Computed values

theta-Al2O3 (space group C2/m), vacancy of Al, charge -2, spin 1/2, on the Al site with 4 O at a mean 1.77 Å, about Cs symmetry by DD-PBE0 on HSE06 geometries -> net spin on all the Al atoms -0.01 electrons, net spin on all the O atoms 1.01 electrons